Crystal  System  Theory  Shortest Ta-Al distance [Å]  Expansion normal to the boundary, relative to the clean one [Å]
Ta substituting for Sc at the Σ5 (210)[001] symmetric tilt grain boundary in L12 Al3Sc  2.68 solute atoms per nm²  r2SCAN  2.75  0.03